DFT results

tetragonal Ni2Sn2Th (space group P4/nmm, No. 129)
functional: r2SCAN
Th 6d projected DOS at the Fermi level (states/eV per Th atom): 0.47
Th 5f projected DOS at the Fermi level (states/eV per Th atom): 0.23
Ni 3d projected DOS at the Fermi level (states/eV per Ni atom): 0.42
Sn 5s projected DOS at the Fermi level (states/eV per Sn atom): 0.036
Sn 5p projected DOS at the Fermi level (states/eV per Sn atom): 0.25

CaRh4Ga2Si (space group R-3m)
functional: r2SCAN
Ca 3d projected DOS at the Fermi level (states/eV per Ca atom): 0.13
Rh 4d projected DOS at the Fermi level (states/eV per Rh atom): 0.27
Ga 4s projected DOS at the Fermi level (states/eV per Ga atom): 0.030
Ga 4p projected DOS at the Fermi level (states/eV per Ga atom): 0.34
Si 3p projected DOS at the Fermi level (states/eV per Si atom): 0.13

monoclinic Ag2Al2Zn (space group C2/c, No. 15)
functional: r2SCAN
Ag 4d projected DOS at the Fermi level (states/eV per Ag atom): 0.046
Zn 3d projected DOS at the Fermi level (states/eV per Zn atom): 0.008
Al 3p projected DOS at the Fermi level (states/eV per Al atom): 0.26

Sr2BiGeSe5 (space group Cmc21)
functional: r2SCAN+rVV10
Sr 4d projected DOS at the Fermi level (states/eV per Sr atom): 0.009
Bi 6s projected DOS at the Fermi level (states/eV per Bi atom): 0.002
Bi 6p projected DOS at the Fermi level (states/eV per Bi atom): 0.016
Ge 4s projected DOS at the Fermi level (states/eV per Ge atom): 0.11
Ge 4p projected DOS at the Fermi level (states/eV per Ge atom): 0.050
Se 4p projected DOS at the Fermi level (states/eV per Se atom): 0.037

tetragonal La3N6W2 (space group I4/mmm, No. 139)
functional: r2SCAN
La 5d projected DOS at the Fermi level (states/eV per La atom): 0.27
La 4f projected DOS at the Fermi level (states/eV per La atom): 0.099
W 5d projected DOS at the Fermi level (states/eV per W atom): 0.85
N 2p projected DOS at the Fermi level (states/eV per N atom): 0.15

CuZn2GeSe4 (space group I-42m)
functional: r2SCAN
Cu 3d projected DOS at the Fermi level (states/eV per Cu atom): 0.31
Zn 3d projected DOS at the Fermi level (states/eV per Zn atom): 0.013
Ge 4s projected DOS at the Fermi level (states/eV per Ge atom): 0.79
Ge 4p projected DOS at the Fermi level (states/eV per Ge atom): 0.053
Se 4p projected DOS at the Fermi level (states/eV per Se atom): 0.57

tetragonal PtRhZnZr (space group I-4m2, No. 119)
functional: r2SCAN
Zr 4d projected DOS at the Fermi level (states/eV per Zr atom): 0.47
Rh 4d projected DOS at the Fermi level (states/eV per Rh atom): 0.21
Pt 5d projected DOS at the Fermi level (states/eV per Pt atom): 0.10
Zn 3d projected DOS at the Fermi level (states/eV per Zn atom): 0.007

orthorhombic Al6MgPd5 (space group Cmmm, No. 65)
functional: r2SCAN
Pd 4d projected DOS at the Fermi level (states/eV per Pd atom): 0.15
Al 3p projected DOS at the Fermi level (states/eV per Al atom): 0.27

hexagonal InS2Ta (space group P63/mmc, No. 194)
functional: r2SCAN
In 5s projected DOS at the Fermi level (states/eV per In atom): 0.20
In 5p projected DOS at the Fermi level (states/eV per In atom): 0.18
Ta 5d projected DOS at the Fermi level (states/eV per Ta atom): 0.70
S 3p projected DOS at the Fermi level (states/eV per S atom): 0.12

monoclinic ordered Sn3AsTe1.5Se0.5 (space group C2/m, No. 12)
functional: r2SCAN+rVV10
Se 4p projected DOS at the Fermi level (states/eV per Se atom): 0.22

cubic CuFeZr2 (space group Fm-3m, No. 225)
functional: r2SCAN
Zr 4d projected DOS at the Fermi level (states/eV per Zr atom): 0.76
Fe 3d projected DOS at the Fermi level (states/eV per Fe atom): 0.60
Cu 3d projected DOS at the Fermi level (states/eV per Cu atom): 0.16

CaAgBi (space group Pnma)
functional: r2SCAN+rVV10
Ca 3d projected DOS at the Fermi level (states/eV per Ca atom): 0.002
Ag 4d projected DOS at the Fermi level (states/eV per Ag atom): 0.001
Bi 6s projected DOS at the Fermi level (states/eV per Bi atom): 0.001
Bi 6p projected DOS at the Fermi level (states/eV per Bi atom): 0.007

La5Bi4Te (space group Immm)
functional: r2SCAN+rVV10
La 5d projected DOS at the Fermi level (states/eV per La atom): 0.43
La 4f projected DOS at the Fermi level (states/eV per La atom): 0.066
Bi 6s projected DOS at the Fermi level (states/eV per Bi atom): 0.001
Bi 6p projected DOS at the Fermi level (states/eV per Bi atom): 0.079
Te 5s projected DOS at the Fermi level (states/eV per Te atom): 0.001
Te 5p projected DOS at the Fermi level (states/eV per Te atom): 0.036

orthorhombic Ga4IrNiY2 (space group Amm2, No. 38)
functional: r2SCAN
Y 4d projected DOS at the Fermi level (states/eV per Y atom): 0.63
Ni 3d projected DOS at the Fermi level (states/eV per Ni atom): 0.42
Ir 5d projected DOS at the Fermi level (states/eV per Ir atom): 0.40
Ga 4s projected DOS at the Fermi level (states/eV per Ga atom): 0.031
Ga 4p projected DOS at the Fermi level (states/eV per Ga atom): 0.33

tetragonal Ca2Ge4MgNi3 (space group P-4m2, No. 115)
functional: r2SCAN
Ca 3d projected DOS at the Fermi level (states/eV per Ca atom): 0.32
Ni 3d projected DOS at the Fermi level (states/eV per Ni atom): 0.57
Ge 4s projected DOS at the Fermi level (states/eV per Ge atom): 0.036
Ge 4p projected DOS at the Fermi level (states/eV per Ge atom): 0.46

rhombohedral PtRu2Sc4Sn (space group R-3m, No. 166)
functional: r2SCAN
Sc 3d projected DOS at the Fermi level (states/eV per Sc atom): 0.20
Ru 4d projected DOS at the Fermi level (states/eV per Ru atom): 0.65
Pt 5d projected DOS at the Fermi level (states/eV per Pt atom): 0.25
Sn 5s projected DOS at the Fermi level (states/eV per Sn atom): 0.10
Sn 5p projected DOS at the Fermi level (states/eV per Sn atom): 0.18